DFT results

| Compound | Space group | Method | Result | lab value |
|---|---|---|---|---|
| Pm3AgO6 | P-1 | DFT-r2SCAN | electron DOS mass mde 2.1 m_e; effective DOS Nc (T = 300 K) 7.5e+19 cm⁻³; energy separation to the next conduction band 3.96 eV; effective mass of a hole (m*h) 2.4 m_e; density of states effective mass of holes 11 m_e; NV (300 K) 8.5e+20 cm⁻³ | - |
| Sr4GeI4 | C2/m, #12 | r2SCAN+rVV10 | electron DOS mass mde 0.60 m_e; effective DOS Nc (T = 300 K) 1.2e+19 cm⁻³; energy separation to the next conduction band 0.69 eV; effective mass of a hole (m*h) 0.95 m_e; density of states effective mass of holes 2.5 m_e; NV (300 K) 1e+20 cm⁻³ | - |
| NaBiWTeO8 | I-4, #82 | DFT-r2SCAN | electron DOS mass mde 6.9 m_e; effective DOS Nc (T = 300 K) 4.5e+20 cm⁻³; energy separation to the next conduction band 1.00 eV; effective mass of a hole (m*h) 5.3 m_e; density of states effective mass of holes 13 m_e; NV (300 K) 1.2e+21 cm⁻³ | - |
| Rb2Cu2MnCl6 | C2/m | r2SCAN+U+rVV10 | electron DOS mass mde 0.46 m_e; effective DOS Nc (T = 300 K) 7.9e+18 cm⁻³; CB1–CB2 separation within the CBM spin channel 0.77 eV; effective mass of a hole (m*h) 5.8 m_e; density of states effective mass of holes 7.4 m_e; NV (300 K) 5e+20 cm⁻³ | - |
| BaTcBr6 | C2/m, #12 | r2SCAN+rVV10 | electron DOS mass mde 4.6 m_e; effective DOS Nc (T = 300 K) 2.5e+20 cm⁻³; CB1–CB2 separation within the CBM spin channel 0.09 eV; effective mass of a hole (m*h) 1.3 m_e; density of states effective mass of holes 1.4 m_e; NV (300 K) 4e+19 cm⁻³ | - |
| CsBe2(HPO4)(PO4) | P-1, #2 | DFT-r2SCAN | electron DOS mass mde 0.51 m_e; effective DOS Nc (T = 300 K) 9.1e+18 cm⁻³; energy separation to the next conduction band 0.84 eV; density of states effective mass of holes 18 m_e; NV (300 K) 1.9e+21 cm⁻³; VB1–VB2 splitting 0.18 eV | - |
| La3AuSnSe7 | P63, #173 | r2SCAN+rVV10 | electron DOS mass mde 1.3 m_e; effective DOS Nc (T = 300 K) 3.7e+19 cm⁻³; energy separation to the next conduction band 0.35 eV; effective mass of a hole (m*h) 1.0 m_e; density of states effective mass of holes 1.9 m_e; NV (300 K) 6.6e+19 cm⁻³ | - |
| Mg2FeO3 | P-1, #2 | r2SCAN+U | electron DOS mass mde 1.3 m_e; effective DOS Nc (T = 300 K) 3.6e+19 cm⁻³; CB1–CB2 separation within the CBM spin channel 0.16 eV; effective mass of a hole (m*h) 9.0 m_e; density of states effective mass of holes 10 m_e; NV (300 K) 8.1e+20 cm⁻³ | - |
| Tl2HgPuS4 | P2/m, #10 | r2SCAN+rVV10 | electron DOS mass mde 9.5 m_e; effective DOS Nc (T = 300 K) 7.4e+20 cm⁻³; CB1–CB2 separation within the CBM spin channel 0.02 eV; effective mass of a hole (m*h) 0.56 m_e; density of states effective mass of holes 1.3 m_e; NV (300 K) 3.7e+19 cm⁻³ | - |
| Na2MnSnCl6 | R3, #146 | r2SCAN+U+rVV10 | electron DOS mass mde 6.9 m_e; effective DOS Nc (T = 300 K) 4.5e+20 cm⁻³; CB1–CB2 separation within the CBM spin channel 0.06 eV; effective mass of a hole (m*h) 2.1 m_e; density of states effective mass of holes 1.9 m_e; NV (300 K) 6.8e+19 cm⁻³ | - |
| C12H11N5O | P21 | r2SCAN+rVV10 | electron DOS mass mde 17 m_e; effective DOS Nc (T = 300 K) 1.7e+21 cm⁻³; energy separation to the next conduction band 0.00 eV; effective mass of a hole (m*h) 6.2 m_e; density of states effective mass of holes 11 m_e; NV (300 K) 9.3e+20 cm⁻³ | - |
| NaGaMo2O8 | C2/c | DFT-r2SCAN | electron DOS mass mde 3.2 m_e; effective DOS Nc (T = 300 K) 1.4e+20 cm⁻³; energy separation to the next conduction band 0.00 eV; effective mass of a hole (m*h) 7.9 m_e; density of states effective mass of holes 7.1 m_e; NV (300 K) 4.7e+20 cm⁻³ | - |
| Tl2ZnMnBr6 | I4, #79 | r2SCAN+U+rVV10 | electron DOS mass mde 0.45 m_e; effective DOS Nc (T = 300 K) 7.6e+18 cm⁻³; CB1–CB2 separation within the CBM spin channel 0.61 eV; effective mass of a hole (m*h) 2.4 m_e; density of states effective mass of holes 2.7 m_e; NV (300 K) 1.1e+20 cm⁻³ | - |
| SrAl2Si2O8 | P-3c1, #165 | DFT-r2SCAN | electron DOS mass mde 0.48 m_e; effective DOS Nc (T = 300 K) 8.3e+18 cm⁻³; energy separation to the next conduction band 0.53 eV; effective mass of a hole (m*h) 3.0 m_e; density of states effective mass of holes 5.1 m_e; NV (300 K) 2.9e+20 cm⁻³ | - |
| FeAsO4 | P-1, #2 | r2SCAN+U | electron DOS mass mde 15 m_e; effective DOS Nc (T = 300 K) 1.4e+21 cm⁻³; CB1–CB2 separation within the CBM spin channel 0.00 eV; effective mass of a hole (m*h) 7.7 m_e; density of states effective mass of holes 12 m_e; NV (300 K) 9.8e+20 cm⁻³ | - |
| Tl2PtCl6 | Fm-3m | r2SCAN+rVV10 | electron DOS mass mde 1.3 m_e; effective DOS Nc (T = 300 K) 3.7e+19 cm⁻³; energy separation to the next conduction band 0.93 eV; effective mass of a hole (m*h) 1.6 m_e; density of states effective mass of holes 15 m_e; NV (300 K) 1.5e+21 cm⁻³ | - |
| Ba3TeSe2 | Immm, #71 | r2SCAN+rVV10 | electron DOS mass mde 0.91 m_e; effective DOS Nc (T = 300 K) 2.2e+19 cm⁻³; energy separation to the next conduction band 0.43 eV; effective mass of a hole (m*h) 0.75 m_e; density of states effective mass of holes 0.90 m_e; NV (300 K) 2.1e+19 cm⁻³ | - |
| K2WO3S | C2/m, #12 | DFT-r2SCAN | electron DOS mass mde 3.3 m_e; effective DOS Nc (T = 300 K) 1.5e+20 cm⁻³; energy separation to the next conduction band 0.05 eV; effective mass of a hole (m*h) 4.1 m_e; density of states effective mass of holes 6.2 m_e; NV (300 K) 3.9e+20 cm⁻³ | - |
| Pb3Po2Br2 | C2/m, #12 | r2SCAN+rVV10 | electron DOS mass mde 0.40 m_e; effective DOS Nc (T = 300 K) 6.4e+18 cm⁻³; energy separation to the next conduction band 0.57 eV; effective mass of a hole (m*h) 0.21 m_e; density of states effective mass of holes 0.40 m_e; NV (300 K) 6.3e+18 cm⁻³ | - |
| FrCaBr3 | Pm-3m, #221 | r2SCAN+rVV10 | electron DOS mass mde 0.32 m_e; effective DOS Nc (T = 300 K) 4.4e+18 cm⁻³; energy separation to the next conduction band 0.21 eV; effective mass of a hole (m*h) 1.9 m_e; density of states effective mass of holes 7.3 m_e; NV (300 K) 4.9e+20 cm⁻³ | - |
| ZnInAlTeSe3 | P1, #1 | r2SCAN+rVV10 | electron DOS mass mde 0.19 m_e; effective DOS Nc (T = 300 K) 2e+18 cm⁻³; energy separation to the next conduction band 0.79 eV; effective mass of a hole (m*h) 0.48 m_e; density of states effective mass of holes 1.0 m_e; NV (300 K) 2.5e+19 cm⁻³ | - |
| RbVOF3 | Pbam, #55 | r2SCAN+U | electron DOS mass mde 22 m_e; effective DOS Nc (T = 300 K) 2.5e+21 cm⁻³; CB1–CB2 separation within the CBM spin channel 0.00 eV; density of states effective mass of holes 34 m_e; NV (300 K) 5.1e+21 cm⁻³; spacing between the uppermost valence band and the next one of like spin 0.00 eV | - |
| C12H36Br2P4Tc | I-42m, #121 | r2SCAN+rVV10 | electron DOS mass mde 4.9 m_e; effective DOS Nc (T = 300 K) 2.7e+20 cm⁻³; CB1–CB2 separation within the CBM spin channel 1.28 eV; energy of the opposite-spin conduction band minimum above the CBM 1.27 eV; effective mass of a hole (m*h) 10 m_e; density of states effective mass of holes 5.6 m_e | - |
| Gd(CN2)Cl | P21/m, #11 | DFT-r2SCAN | electron DOS mass mde 46 m_e; effective DOS Nc (T = 300 K) 7.8e+21 cm⁻³; CB1–CB2 separation within the CBM spin channel 0.00 eV; effective mass of a hole (m*h) 2.7 m_e; density of states effective mass of holes 5.2 m_e; NV (300 K) 3e+20 cm⁻³ | - |
| Na2CeSbS4 | P2/m, #10 | DFT-r2SCAN | electron DOS mass mde 0.80 m_e; effective DOS Nc (T = 300 K) 1.8e+19 cm⁻³; CB1–CB2 separation within the CBM spin channel 0.39 eV; density of states effective mass of holes 26 m_e; NV (300 K) 3.3e+21 cm⁻³; spacing between the uppermost valence band and the next one of like spin 1.10 eV | - |
| C4H17MnN3O10S | P-1, #2 | r2SCAN+U+rVV10 | electron DOS mass mde 11 m_e; effective DOS Nc (T = 300 K) 9.2e+20 cm⁻³; CB1–CB2 separation within the CBM spin channel 0.32 eV; energy of the opposite-spin conduction band minimum above the CBM 0.02 eV; effective mass of a hole (m*h) 9.0 m_e; density of states effective mass of holes 5.0 m_e | - |
| Na2CdZrS4 | P2/m, #10 | DFT-r2SCAN | electron DOS mass mde 1.3 m_e; effective DOS Nc (T = 300 K) 3.8e+19 cm⁻³; energy separation to the next conduction band 1.07 eV; effective mass of a hole (m*h) 0.75 m_e; density of states effective mass of holes 1.7 m_e; NV (300 K) 5.4e+19 cm⁻³ | - |
| Gd4Al4O11 | Pm | DFT-r2SCAN | electron DOS mass mde 39 m_e; effective DOS Nc (T = 300 K) 6.1e+21 cm⁻³; CB1–CB2 separation within the CBM spin channel 0.00 eV; energy of the opposite-spin conduction band minimum above the CBM 0.03 eV; effective mass of a hole (m*h) 0.88 m_e; density of states effective mass of holes 0.77 m_e | - |
| rock-salt CdS | Fm-3m | DFT-r2SCAN | electron DOS mass mde 0.51 m_e; effective DOS Nc (T = 300 K) 9.1e+18 cm⁻³; effective mass of a hole (m*h) 0.52 m_e; density of states effective mass of holes 10 m_e; NV (300 K) 8.4e+20 cm⁻³; VB1–VB2 splitting 0.00 eV | CdS (P63mc): hole mass = 0.8 m_e (300 K) |
| CsNiNbO2F4 | C2, #5 | r2SCAN+U | electron DOS mass mde 4.8 m_e; effective DOS Nc (T = 300 K) 2.7e+20 cm⁻³; CB1–CB2 separation within the CBM spin channel 0.00 eV; effective mass of a hole (m*h) 9.0 m_e; density of states effective mass of holes 14 m_e; NV (300 K) 1.3e+21 cm⁻³ | - |
| KBS4O14 | Cc, #9 | DFT-r2SCAN | electron DOS mass mde 0.77 m_e; effective DOS Nc (T = 300 K) 1.7e+19 cm⁻³; energy separation to the next conduction band 0.34 eV; density of states effective mass of holes 21 m_e; NV (300 K) 2.4e+21 cm⁻³; VB1–VB2 splitting 0.00 eV | - |
| Ta2Mo2O11 | R-3m, #166 | r2SCAN+rVV10 | electron DOS mass mde 1.4 m_e; effective DOS Nc (T = 300 K) 4.2e+19 cm⁻³; energy separation to the next conduction band 0.00 eV; effective mass of a hole (m*h) 3.4 m_e; density of states effective mass of holes 8.4 m_e; NV (300 K) 6.1e+20 cm⁻³ | - |